First-principles data

Crystal & Case & Theory & Result \\
\hline
1,3-CHD(ads) on Mo(111) & chd: 1,3-cyclohexadiene & rev-vdW-DF2 & minimum bond length from adsorbed-species carbon to surface molybdenum 2.25 Å; minimum bond length from adsorbed-species hydrogen to surface molybdenum 2.15 Å; longest C-C bond length in the adsorbate 1.53 Å; C–H bond length in the adsorbate 1.16 Å \\
CNH adspecies on the Si termination of Mo$_{3}$Si(110) & - & rev-vdW-DF2 & minimum bond length from adsorbed-species carbon to surface molybdenum 2.04 Å; C–N bond length in the adsorbate 1.20 Å; N–H bond length in the adsorbate 1.01 Å \\